crystal, symmetry, system, theory, remark, result
zinc blende InP, -, "C-Sn pair (C_P–Sn_In), most stable configuration of each charge state", hybrid DFT (HSE06), -, lowest principal value of the elastic dipole (positive if it expands the crystal) (charge 0) -10.6 eV; middle principal value of the elastic dipole (positive if it expands the crystal) (charge 0) -10.0 eV; highest principal value of the elastic dipole (positive if it expands the crystal) (charge 0) -10.0 eV
amorphous In-Ga oxide (In:Ga = 1:2), -, "Ga atom (bonded to 4 O at 1.87 to 1.91 Å), defect-free, quenched sample 5", r2SCAN with semicore states, such values missed their lab check; a learned potential made the glass, quadrupole coupling C_Q of ⁷¹Ga 13.1 MHz
"In-Ga-Zn oxide (amorphous, 1:4:1 metal atomic ratio)", -, "O atom (of a hydroxyl; neighbours Ga at 1.94 Å (which has 5 O), In at 2.36 Å (6 O); H at 0.968 Å; 0.97 Å from the defect) at interstitial H (charge -1; as a hydroxyl; nearest metals Ga at 2.4 Å, Ga at 2.7 Å, In at 2.8 Å, In at 3.0 Å and Ga at 3.1 Å)", DFT (r2SCAN), "not checked against measurements; a learned potential made the glass; metals trap two of the electrons, and in HSE06 such forms are almost never as stable as charge +1; without the cell's charged background, about 0.2 eV higher per unit of positive charge; with the core hole its sign may differ", initial-state O 1s binding-energy shift (relative to its element's mean in the defect-free film) 0.61 eV; initial-state O 1s binding-energy shift (relative to the same atom without the defect) 1.14 eV
amorphous In-Ga-O with In:Ga = 1:1, -, "O atom (of a hydroxyl; neighbours In at 2.18 Å (which has 4 O), In at 2.24 Å (6 O), Ga at 2.24 Å (5 O); H at 0.976 Å; 0.98 Å from the defect) at interstitial H (charge -1; as a hydroxyl; nearest metals In at 2.4 Å, Ga at 2.6 Å, In at 2.8 Å, Ga at 3.1 Å and Ga at 3.3 Å)", LAK on r2SCAN geometries, "such values missed their lab check; a learned potential made the glass; metals trap two of the electrons, and in HSE06 such forms are almost never as stable as charge +1", quadrupole coupling C_Q of ¹⁷O -5.96 MHz; field-gradient asymmetry η 0.47
cubic CoSi2, #225, "vacancy-mediated migration of Sb, substitutional on the Si site, paired with a Si vacancy, chemical potentials limited by the elemental phases or spontaneous vacancy formation, competing compounds neglected", DFT (r2SCAN), this method missed its lab check; an upper bound; diffusion in real samples may be far faster, activation energy of diffusion with equilibrium vacancies (Co-rich) 3.21 eV; activation energy of diffusion with equilibrium vacancies (Si-rich) 3.83 eV
amorphous In-Ga-Zn oxide (In:Ga:Zn = 1:1:2), -, "H atom (neighbours Ga at 1.90 Å (which has 4 O), Zn at 2.02 Å (4 O), In at 2.05 Å (3 O); nearest O at 2.50 and 2.64 Å) at an O vacancy holding one H (charge 0; as H on metal; the missing O was bonded to 1 In, 1 Ga and 2 Zn; nearest metals In at 1.6 Å, Zn at 2.3 Å, Zn at 2.4 Å, Ga at 2.4 Å and Ga at 3.5 Å)", DFT (r2SCAN), not checked against measurements; a learned potential made the glass; this form is never the stable one in HSE06, isotropic ¹H hyperfine coupling 221 MHz; principal ¹H hyperfine value (smallest in size) 215 MHz; principal ¹H hyperfine value (middle in size) 217 MHz; principal ¹H hyperfine value (largest in size) 230 MHz
"In-Ga-Zn oxide (amorphous, 5:1:6 metal atomic ratio)", -, "Zn atom (bonded to 4 O; 2.45 Å from the defect) at interstitial H (charge +1; as a hydroxyl; nearest metals Zn at 2.4 Å, Zn at 2.4 Å, In at 2.6 Å, Ga at 2.7 Å and In at 2.9 Å)", DFT (r2SCAN), "not checked against measurements; a learned potential made the glass; without the cell's charged background, about 0.2 eV higher per unit of positive charge; with the core hole its sign may differ", initial-state Zn 1s binding-energy shift (relative to its element's mean in the defect-free film) 0.31 eV; initial-state Zn 1s binding-energy shift (relative to the same atom without the defect) 0.36 eV
F atom elimination from HfF4(C2H4) upon gas-phase electron capture to leave the HfF3(C2H4)⁻ anion, -, -, CCSD(T)//ωB97X-D3(BJ), not checked against measurements, thermochemical threshold energy at 0 K 4.27 eV
substitutional Mn at a lattice site 2.3 Å below the stepped Ru(10-15) surface, -, -, RPBE on rescaled rev-vdW-DF2 geometries, "the same calculation in rev-vdW-DF2 missed its lab check on pure metals; its moment differs between functionals, so its structure may too", "substitution energy (Mn taken from a free Mn atom, Ru returned to solid Ru) -3.46 eV; segregation energy (from the like site 3.9 Å deep, negative if this site is favored) -0.22 eV"
vapor-phase conversion of MoCl4 and Al(C2H5)3 into Mo(C2H5)Cl3 and Al(C2H5)2Cl by exchange of ligands, -, -, PBE0-D3(BJ)//ωB97X-D3(BJ), not checked against measurements, reaction enthalpy at 298 K -79.6 kJ/mol
single interstitial Ag atom in a-Si3N4, -, mean of per-cell minimum-energy sites, r2SCAN+rVV10 on r2SCAN geometries, "not checked against measurements; a learned potential made the glass; the guest binds to a flaw of the glass in some cells; a charge between them is left out, as it didn't stay on the guest", transition level above valence band (+1/-1) 1.88 eV
beta-Ga2O3, #12, "Al-O pair (Al_Ga–O_i), q = 0, 6-coordinate Ga and 3-coordinate O sites, point group C1", DFT (r2SCAN), -, "bond length O-O (at the defect, 80-site cell, one k-point) 1.456 Å; mean distance from Al to 4 O neighbours (for the defect's Al, 80-site cell, one k-point) 1.876 Å; net spin moment 0 μB"
single Cu adatom on the Al(111) surface alloy with 25 at.% Si in the outermost layer, -, -, DFT-PBEsol, "the same calculation in r2SCAN+rVV10 missed its lab check on metal adatoms; the adatom is metastable, as it's lower once it enters or rearranges the surface; it's partly embedded in the top layer; the added element's arrangement is assumed", adsorption energy from the free atom (negative if bound) -3.537 eV
Cr-doped Σ5 (210)[001] symmetric tilt grain boundary of bcc Mo, -, solute concentration at the boundary of 1 atom/0.89 nm², DFT (r2SCAN), this method missed its lab check, segregation energy from a substitutional site in bulk Mo (negative if bound) (most stable site) -0.48 eV
bare GeO2(110) in the rutile structure, -, "ordered monolayer of the carboxylic acid C19H38O2 (R-COOH → RCOO* + H*, R = octadecyl, H* on a surface anion), 2.8 molecules/nm², 1 per cell", optB88-vdW on rev-vdW-DF2 geometries, this kind of calculation missed its lab check; sensitive to the slab's thickness; such changes were mostly too negative, "change in work function on coating (the step in the vacuum level, with no band bending) -2.52 eV"
CHOH adsorbed on the (211) surface of iridium precovered with 1.6 hfac per nm², -, "1.82 nm² cell, hfac: hexafluoroacetylacetonate", optB88-vdW//rev-vdW-DF2, the same calculation in rev-vdW-DF2 missed its lab check on clean surfaces; the clean surface's cell may differ in width, change in adsorption energy from the clean surface (positive if weaker) -0.09 eV